Computed values

* Pr3Si2O7Cl3 in P21: r²SCAN (remark: signs depend on the cell's orientation) electrons' part of the Pockels coefficient (r41) 0.25 pm/V, electrons' part of the Pockels coefficient (r32) -0.07 pm/V, electrons' part of the Pockels coefficient (r63) 0.24 pm/V, electrons' part of the Pockels coefficient (r52) 0.24 pm/V, electrons' part of the Pockels coefficient (r43) -0.07 pm/V, electrons' part of the Pockels coefficient (r22) 0.39 pm/V
* ferroelectric LiTaO3 in R3c: r²SCAN (remark: signs depend on the cell's orientation) electrons' part of the Pockels coefficient (r33) 2.60 pm/V, electrons' part of the Pockels coefficient (r51) 0.46 pm/V, electrons' part of the Pockels coefficient (r13) 0.46 pm/V, electrons' part of the Pockels coefficient (r22) -0.08 pm/V